First-principles data

formula; symmetry; case; theory; remark; E_form [eV atom⁻¹]
LuMn2Ge2; I4/mmm, tetragonal; -; DFT-PBEsol; -; -0.5
InAl2As3; Cc; -; DFT-PBEsol; -; -0.4
Ti6CoGa2; P-62m; -; DFT-r2SCAN; -; -0.4
Pd4PtTe; C2/m, monoclinic; -; DFT-PBEsol; -; -0.2
C4F6; R-3m, rhombohedral; -; DFT-r2SCAN; doubtful: it includes the strain energy of another functional's geometry; -1.1
AgPAsN; C2, monoclinic; C2 configuration, 50% heteroatomic pairs; DFT-r2SCAN; doubtful; 0.1
YScNb2Si2; Ima2, orthorhombic; -; DFT-HSE06; -; -0.7
Mg2LuBiO6; R3; -; DFT-r2SCAN; -; -2.5
PbSnZnS3; I4mm, tetragonal; -; SevenNet-0 (machine-learned potential); -; -0.5
CS2; P42/mnm; -; rVV10; -; 0.1
ScHfZr2N4; P2/m; -; DFT-r2SCAN; -; -2.0
AlIn3Ge4O14; R-3m, rhombohedral; -; MS-PBEl; doubtful: it includes the strain energy of another functional's geometry; -1.6
BaSbTe2F; P21/c; -; rVV10; -; -1.6
FePb; P6/mmm, hexagonal; -; DFT (LDA); -; 0.3
Ti6Fe5Al; Immm, orthorhombic; -; optB86b-vdW; doubtful: it includes the strain energy of another functional's geometry; -0.4
Pt3Fe3Cu2; Cmmm, orthorhombic; -; PET-OMat-S (machine-learned potential); -; -0.1